Simulation summary

## missing As atom near the interface of Al2O3 on In0.5Ga0.5As(001) terminated by cations, 2.0 Å into the In0.5Ga0.5As from interface 1, the upper cation-terminated (001) face of In0.5Ga0.5As against Al2O3
TASK results
remark: one site in one model; one charge is only metastable; includes a wider rearrangement of the stack; the same calculation in HSE06 missed its lab check
+3/+1 trap level above the In0.5Ga0.5As valence band edge: -0.74 eV
+2/+1 trap level above the In0.5Ga0.5As valence band edge: -1.32 eV
-1/-2 trap level above the In0.5Ga0.5As valence band edge: 1.99 eV
-1/-3 trap level above the In0.5Ga0.5As valence band edge: 1.62 eV
-2/-3 trap level above the In0.5Ga0.5As valence band edge: 1.24 eV